Simulation summary

According to r2SCAN+rVV10, a free-standing (011) film of 5 cation layers cut from polar orthorhombic (Pmn21) HfO2 (indexed on a 3.4 × 5.1 × 3.8 Å cell, 1×2 cell, with 1 × (O²⁻ added on the positive face and O²⁻ taken off on the negative face) per 87 Å² cell) (remark: not checked against measurements; it may have no barrier to the lower form; only metastable; the k-mesh can miss a band edge) has an ionization energy at the positive polar face of 6.65 eV, an ionisation potential at the negatively polarised face of 7.19 eV, a χ (P⁺ surface) of 2.84 eV, an electron affinity of the negative polar surface of 3.38 eV and a calculated energy gap (counting any surface states) of 3.81 eV.
At the r2SCAN+rVV10 level, a free-standing (111) film of 5 cation layers cut from polar orthorhombic (Pca21) ZrO2 (polar axis c, with 3 NH3 taken up on each face per 46 Å² cell) (remark: not checked against measurements; sensitive to the arrangement of H; the k-mesh can miss a band edge) shows an ionization energy at the positive polar face of 3.13 eV and an ionisation potential at the negatively polarised face of 4.44 eV.
At the r2SCAN+rVV10 level, a free-standing (100) film of 6 cation layers cut from antipolar orthorhombic (Pbca) Hf0.5Zr0.5O2 (indexed on a 10.0 × 5.2 × 5.1 Å cell, Hf and Zr in alternate planes, 1×2 cell, bare) (remark: the same calculation in HSE06 missed its lab check; the k-mesh can miss a band edge) shows an ionization energy from the bulk VBM averaged over both surfaces of 7.84 eV.
At the one-shot HSE06 on r2SCAN+rVV10 orbitals and geometries level, a freestanding (101)-oriented rutile TiO₂ (P42/mnm) film 4 cation layers thick (bare) (remark: not checked against measurements; the k-mesh can miss a band edge) shows a mean ionization potential (IP) of the top and bottom surfaces of 7.73 eV.